Calculated properties

When hexagonal GaTi3Zr3Sb2 (P-62m) is calculated with HSE06 hybrid DFT, the density of states within about 0.4 eV of the Fermi energy is 0.287 states/eV per atom.